Calculated properties

At the PBEsol+D3(BJ) level, SrH2PbO2BrCl (space group No. 8) shows a mixing energy relative to SrH2PbO2Br2 and SrH2PbO2Cl2 in the Cm structure of 5.996 meV atom⁻¹.